First-principles data

compound  system  functional  remark  O K-edge absorption onset at a cross section of 0.25 Mb [eV]  center of gravity of the O K-edge absorption from 528 to 548 eV [eV]  O K-edge XAS peak position (1st of 3 peaks) [eV]  energy of the 2nd of 3 peaks in the O K-edge XANES [eV]  oxygen K-edge NEXAFS peak position (3rd peak out of 3) [eV]
amorphous In-Ga-Zn oxide (In:Ga:Zn = 3:1:1)  O atom (neighbours Ga at 1.88 Å (which has 4 O), Ga at 2.09 Å (5 O), In at 2.15 Å (5 O)), defect-free, quenched sample 6, 1 eV broadening, energy scale calibrated to ZnO's measured peak  r²SCAN with a full core hole  such values missed their lab check; a learned potential made the glass  531.61  538.40  533.9  538.6  546.4
amorphous In-Ga-Zn oxide (In:Ga:Zn = 1:4:1)  O atom (neighbours Ga at 1.77 Å (which has 4 O), Zn at 1.89 Å (3 O), Zn at 1.97 Å (4 O); 2.94 Å from the defect) at an O vacancy (charge +2; the missing O was bonded to 3 Ga; nearest metals Ga at 2.3 Å, Ga at 2.3 Å, Ga at 2.9 Å, Zn at 3.0 Å and Ga at 3.0 Å), 1 eV broadening, energy scale calibrated to ZnO's measured peak  r²SCAN with a full core hole  such values missed their lab check; a learned potential made the glass; includes a lasting rearrangement of the glass  532.07  538.62  534.7  537.3  543.4